Computed values

SrN2 (space group I4/mmm) was studied in r2SCAN+rVV10, where its D_calc equals 4.21 g/cm^3, its decomposition energy ΔE_d (compound minus competing phases) equals -203 meV atom⁻¹, its cohesive energy E_c equals 4.58 eV per atom and its density of states at the Fermi level equals 0.06 per eV per atom.